Computed values

compound	symmetry	system	theory	remark	result
Ba2SiO2S2	P21/m	chlorine at the sulfur position (Cl(S)) (5-fold site), 1 in 8	PBEsol+D3(BJ)	-	calculated ε(lowest unoccupied) − ε(highest occupied) 0.903 eV
RbKCa2Sb2	P4mm	barium at the rubidium position (Ba(Rb)), 1 in 4	BLYP	-	calculated ε(lowest unoccupied) − ε(highest occupied) 0.000 eV
In2AlAsSb2	Pm	neutral vacant aluminum site (Va(Al)) (next to 2 As and 2 Sb), 24-atom cell	vdW-DF2	-	calculated ε(lowest unoccupied) − ε(highest occupied) 0.000 eV
In7P2As4Sb	Cm	lead at the indium position (Pb(In)) (site 7 of 7), 1 in 21	TM	-	calculated ε(lowest unoccupied) − ε(highest occupied) 0.000 eV
Ba3NiSb2O9	P-3m1	neutral vacant antimony site (Va(Sb)), 30-atom cell	r²SCAN	-	calculated ε(lowest unoccupied) − ε(highest occupied) 0.000 eV
In4Ga4Se7Te	P1	zinc at the indium position (Zn(In)) (site 1 of 4), 1 in 8	rev-vdW-DF2	-	calculated ε(lowest unoccupied) − ε(highest occupied) 0.000 eV
Ge11Si	R3	neutral vacant germanium site (Va(Ge)) (site 6 of 7), 48-atom cell	DFT-LDA	-	calculated ε(lowest unoccupied) − ε(highest occupied) 0.000 eV
Fr2PtH2	I4/mmm	rhodium at the platinum position (Rh(Pt)), 1 in 5	HISS	-	calculated ε(lowest unoccupied) − ε(highest occupied) 1.370 eV; net magnetic moment of the simulation cell (spin only) 1 μ_B; maximum local spin moment 0.665 μ_B
orthorhombic InS	-	palladium at the indium position (Pd(In)), 1 in 16	GGA-PBEsol	doubtful	calculated ε(lowest unoccupied) − ε(highest occupied) 0.000 eV
ilmenite CdSnO3	R-3	iron at the tin position (Fe(Sn)), 1 in 8	DD-RSH-CAM	-	calculated ε(lowest unoccupied) − ε(highest occupied) 0.000 eV; net magnetic moment of the simulation cell (spin only) 4 μ_B; maximum local spin moment 4.218 μ_B
W2MoVTe8	P3m1	antimony at the tellurium position (Sb(Te)) (site 3 of 8), 1 in 24	HSE	doubtful: the moment doesn't fit the electron count, so bands are partly filled on this k-mesh	calculated ε(lowest unoccupied) − ε(highest occupied) 0.000 eV; net magnetic moment of the simulation cell (spin only) 5 μ_B; maximum local spin moment 1.927 μ_B
Y4CSn2	I4/mmm	-	r2SCAN+D3(BJ)	-	calculated ε(lowest unoccupied) − ε(highest occupied) 0.000 eV
SrBiSe2F	-	silicon at the bismuth position (Si(Bi)) in a sheet, 1 in 4	GGA-PBEsol	-	calculated ε(lowest unoccupied) − ε(highest occupied) 0.000 eV
PbSnSe2	P-1	neutral lead-on-tin antisite (Pb(Sn)) (site 1 of 2), 24-atom cell	GGA-PBEsol	-	calculated ε(lowest unoccupied) − ε(highest occupied) 0.000 eV
CdHg4Zn3Te8	Cm	gold at the mercury position (Au(Hg)) (site 1 of 4), 1 in 12	optPBE-vdW	-	calculated ε(lowest unoccupied) − ε(highest occupied) 0.000 eV
In3GaP2As2	R3m	silicon at the phosphorus position (Si(P)) (site 4 of 4), 1 in 12	TM	-	calculated ε(lowest unoccupied) − ε(highest occupied) 0.000 eV
HfSn2SiO8	I-4m2	neutral Sn vacancy (8-fold site), 48-atom cell	HSE12	-	calculated ε(lowest unoccupied) − ε(highest occupied) 2.738 eV; net magnetic moment of the simulation cell (spin only) 4 μ_B; maximum local spin moment 0.434 μ_B
KTl	Cmce	neutral vacant potassium site (Va(K)) (next to 6 K and 4 Tl), 24-atom cell	HSE	-	calculated ε(lowest unoccupied) − ε(highest occupied) 0.000 eV; net magnetic moment of the simulation cell (spin only) 1 μ_B; maximum local spin moment 0.056 μ_B
SnS2	I41/amd	iron at the tin position (Fe(Sn)), 1 in 8	DD-r2SCANH	-	calculated ε(lowest unoccupied) − ε(highest occupied) 1.593 eV; net magnetic moment of the simulation cell (spin only) 2 μ_B; maximum local spin moment 2.327 μ_B
monoclinic BaBiO3	C2/m	lanthanum at the barium position (La(Ba)), 1 in 6	MS-PBEl	-	calculated ε(lowest unoccupied) − ε(highest occupied) 0.000 eV
YCu4In	F-43m	germanium at the indium position (Ge(In)), 1 in 8	r2SCAN+rVV10+SOC	-	calculated ε(lowest unoccupied) − ε(highest occupied) 0.000 eV
β-CuB4O7	-	-	HSE	-	calculated ε(lowest unoccupied) − ε(highest occupied) 4.122 eV; maximum local spin moment 0.795 μ_B
InGaAsSb	P2221	Bi substituting for Sb, 1 in 8	SOGGA11	-	calculated ε(lowest unoccupied) − ε(highest occupied) 0.000 eV
Sn4GeS4Se	Cm	neutral Ge interstitial, 30-atom cell	HSE	-	calculated ε(lowest unoccupied) − ε(highest occupied) 0.000 eV